DFT results

Calculations on K2NiF4-type barium orthoplumbate with r²SCAN yield a largest principal effective mass of holes of 2.17 m_e, an energy separation between the highest and second-highest valence bands at the VBM k-point of 0.05 eV, a closest approach in energy of the next band to the lowest conduction band in the vicinity of the CBM of 2.87 eV, a minimum energy spacing between the highest and second-highest valence bands near the band edge of 0.00 eV, a splitting between the spin-up and spin-down conduction band minima of 0.00 eV and a magnitude of the exchange splitting of the valence band edge of 0.00 eV.